## vanadium disilicide (P6222, #180), freestanding [0001]-oriented nanowire, 0.61 nm in diameter,, 15 atoms/cell, cell formula V5Si10, 300 K, I ∥ wire axis
RPBE on rescaled r2SCAN geometries results
remark: not checked against measurements; partly reconstructed from the ideal cut; functionals differ widely on its moments; its moments gain little, and may vanish with more k-points
ballistic conductance (Fermi level shifted by -0.2 eV): 1.17 G₀
ballistic conductance (Fermi level shifted by -0.1 eV): 1.34 G₀
ballistic conductance (Fermi level shifted by +0.1 eV): 2.03 G₀
ballistic conductance (Fermi level shifted by +0.2 eV): 1.54 G₀